FeCoPt₂ [P4/mmm] was studied in r2SCAN, where its theoretical energy band gap equals 0.00 eV.
Within PBEsol+D3(BJ), SiH₃Br [Cmc2₁] is found to have a theoretical energy band gap of 3.97 eV.